Hf2ZrS2Se4, neutral Hf vacancy in a sheet, 27-atom cell, from the pure elements; PET-OMat-S (machine-learned potential) (remark: doubtful: the cell, or its vacuum, may be too small for this result); defect formation energy 7.0 eV
Zr4Ru3Rh (Amm2); HSE06; computed band gap 0.0 eV
MoPt3Cu2 intermetallic (P4/mmm), (101) surface, 8.0 Å film; r2SCAN; surface energy 2.2 J/m²
Co2Al5 intermetallic (P63/mmc), rhodium dopant on a cobalt site (Rh(Co)) (6-fold site), 1 in 8; OFR2 (remark: doubtful: the average over energy may be far from the value at the Fermi level itself, and can even change the other way); density of states within about 0.4 eV of the Fermi level 0.265 states/eV per atom